- Y2RuNi [P4/mmm], (110) surface, 4.7 Å film: r²SCAN (remark: doubtful: it includes the strain energy of another functional's geometry) surface formation energy 1.36 J m-2
- platinum telluride PtTe [P4₂/mmc, No. 131], (101) slab, d_slab = 6.8 Å: HSE06 (remark: doubtful: it includes the strain energy of another functional's geometry) surface formation energy 0.60 J m-2
- iron palladium antimonide FePdSb₄ [P2₁/c, No. 14], (010) slab, d_slab = 9.5 Å: HSE06 (remark: doubtful: it includes the strain energy of another functional's geometry) surface formation energy 0.63 J m-2
- Ba-Ca-Zn compound BaCaZn [C2/m, No. 12], (110) slab, d_slab = 8.5 Å: WC surface formation energy 0.77 J m-2